Q: What does DFT-PBEsol give for neutral interstitial Sc in cubic Fr₂ScInCl₆ (Fm-3m) (supercell of 30 atoms)?
A: The net spin magnetic moment per cell is 3.003 μ_B and the maximum atom-resolved spin moment is 1.006 μ_B.

Task: estimate the HSE06+D3(BJ) result for a two-dimensional structure of orthorhombic TaMoS₄ (Pmma) (3 monolayers).
Answer: N(E) within ~0.2 eV of EF 0.277 states/eV per atom

Q: What does DFT-HSE06 give for monoclinic Ru₂Cu₃Al₅ (C2/m)?
A: The atomic volume is 14 Å3/atom.

Q: What does MGGAC give for monoclinic SrTi₃O₇ (P2₁/m)?
A: The mh* (harmonic average over directions) is 2.387 m0.

Q: What does optB86b-vdW give for the (100) facet of tetragonal LaNiCuAl₂ (P4/nmm) (d_slab = 6.3 Å) (remark: doubtful: it includes the strain energy of another functional's geometry)?
A: The γ_surf is 1.5 J m⁻².

Q: What does DFT-r2SCAN give for orthorhombic TiVRuSi₂ (Pmc2₁)?
A: The average distance from V to its 15 nearest neighbors is 2.870 angstrom.

Q: What does DFT-PBEsol give for P substituting for O (next to 2 Sc and 2 Y) in YSc2O4 (Cmcm) (1 in 24)?
A: The N(E) within ~0.4 eV of EF is 0.200 states/eV per atom.

Task: estimate the PBEsol+DMFT result for neutral interstitial Cl in trigonal MnNiCl₆ (P-31m) (supercell of 24 atoms).
Answer: largest persistent d-electron local moment in the paramagnet 4.029 μ_B and largest equal-time local magnetic moment of any d shell 4.120 μ_B

Task: estimate the DFT-r2SCAN result for a Cr dopant on a Nb site in A15 Nb₃Au (substitution level 1/24).
Answer: N(E) within ~0.4 eV of EF 1.038 states/eV per atom, spin polarization near EF 3.68 %, net spin magnetic moment per cell 7.294 μ_B and maximum atom-resolved spin moment 3.215 μ_B

Task: estimate the DFT-PBEsol result for a thin (010)-oriented layer of LaNi₂Zn₅ (with a thickness of about 7 Å, orientation given in the ordered crystal's own axes).
Answer: N(E) within ~0.2 eV of EF 0.535 states/eV per atom

Q: What does DFT-PBEsol give for cubic Co₃In₇ (Im-3m)?
A: The N(E) within ~0.4 eV of EF is 0.934 states/eV per atom, the spin polarization near EF is -25.84 % and the maximum atom-resolved spin moment is 0.393 μ_B.

Q: What does DFT-HSE06 give for a Mg dopant on an In site in cubic AuIn₂ (Fm-3m) (substitution level 1/16) (remark: doubtful)?
A: The N(E) within ~0.4 eV of EF is 0.272 states/eV per atom.

Task: estimate the vdW-DF3-opt2 result for trigonal Cs₂LiRhCl₆ (P-3m1).
Answer: computed largest energy gap near the Fermi level 1.780 eV and computed HOMO-LUMO energy gap ΔEHL 1.780 eV

Q: What does HSE06+D3 give for monoclinic YInSe₂S (Cm)?
A: The computed Eg is 1.4 eV.

Task: estimate the SevenNet-l3i5 (machine-learned potential) result for monoclinic Ir₇NiSn₄ (C2/m).
Answer: Debye temperature derived from elastic moduli 234.9 K

Q: What does DFT (LDA) give for neutral interstitial In in hexagonal Mo₃InS₃ (P6₃/m) (28-atom supercell, elemental reference states) (remark: doubtful: it includes the strain energy of another functional's geometry)?
A: The E_form is 0.3 eV.

Q: What does DFT-PBEsol give for a H dopant on an O site (3-fold site) in monoclinic LuSeO₃F (P2₁/m) (substitution level 1/12) (remark: doubtful: the cell isn't fully relaxed)?
A: The computed largest energy gap near the Fermi level is 1.620 eV and the computed HOMO-LUMO energy gap ΔEHL is 0.642 eV.

Q: What does DFT-PBEsol give for tetragonal MnFeAl (I4mm)?
A: The net spin moment is 0.1 μB/atom.

Q: What does HISS give for the (100) surface of Sc3PdO (I4/mcm) (12.1 Å film)?
A: The work function φ is 3.0 eV.

Q: What does DFT-r2SCAN give for a two-dimensional structure of HfTaS₂Te₂?
A: The unit-cell parameter a is 3.646 angstrom, the unit-cell edge length b is 6.344 angstrom, the avg. NN distance rNN is 2.600 angstrom, the vertical distance between the top and bottom atoms is 3.780 angstrom and the average distance from Te to its 3 nearest neighbors is 2.833 angstrom.

Task: estimate the r2SCAN+SOC result for a Pt dopant on an Au site (next to 10 Au and 2 Ni) in cubic NiAu₇ (Fm-3m) (substitution level 1/28).
Answer: substitutional energy 0.0 eV

Task: estimate the LDA+U result for a sheet of UB2O6.
Answer: electron affinity (EA) 4.3 eV

Q: What does DFT-PBEsol give for a two-dimensional structure of ordered W₀.₅Mo₀.₅S₁.₅Se₀.₅ (remark: doubtful)?
A: The IP is 5.5 eV.

Task: estimate the DFT-HSE06 result for the (10-10) surface of KGdTe2 (R-3m) (7.7 Å film).
Answer: IP 4.8 eV

Task: estimate the DFT-r2SCAN result for Sb substituting for Te in CsAcTe2 (R-3m) (7.14% Sb).
Answer: net spin magnetic moment per cell 1 μ_B and maximum atom-resolved spin moment 0.547 μ_B

Q: What does rMS-RPBEl give for a neutral F vacancy defect in trigonal CoS₂O₆F₂ (P-3) (supercell of 33 atoms)?
A: The net spin magnetic moment per cell is 10 μ_B and the maximum atom-resolved spin moment is 2.755 μ_B.

Q: What does DFT (LDA) give for the (001) facet of orthorhombic Y₂AgSe (Cmcm) (d_slab = 4.1 Å)?
A: The work function φ is 3.1 eV.

Q: What does OFR2 give for a two-dimensional structure of monoclinic SnPtO₄ (C2/m) (1-layer) (remark: doubtful)?
A: The mh* (harmonic average over directions) is 1.620 m0.

When bulk TiGe2 (Fddd) is measured, the band gap is 0 eV (metallic, no gap).
Q: What does DFT (LDA) give for the (11-20) facet of hexagonal TiGe₂ (P6₂22) (d_slab = 10.6 Å)?
A: The computed Eg is 0.0 eV.

Task: estimate the DFT-HSE06 result for hexagonal CrGe (P6/mmm).
Answer: computed Eg 0.0 eV

Task: estimate the DFT-HSE06 result for a Sr dopant on a Ca site in orthorhombic Ca₂AgGa₆Sn (C222) (substitution level 1/6) (remark: doubtful: it includes the strain energy of another functional's geometry).
Answer: substitutional energy -0.3 eV

Q: What does DFT-r2SCAN give for neutral interstitial Cs in cubic Cs₂PoBr₆ (Fm-3m) (supercell of 36 atoms)?
A: The maximum displacement of a host atom from its unrelaxed position is 0.795 angstrom.